Calculated properties

crystal & symmetry & case & method & E$_{strain}$ [meV/atom] & tension-positive uniaxial stress [GPa] \\
\hline
SiO$_2$ & Ima2 & uniaxial strain ε = +0.75% along [100] & non-SCC DFTB (tight binding) & 0.108 & 0.299 \\